Mn2 O5 V1 (space group C2/c), element: Mn by PBEsol+U+V (U and V by linear response) -> PBEsol+U+V max. site moment 4.17 Bohr magnetons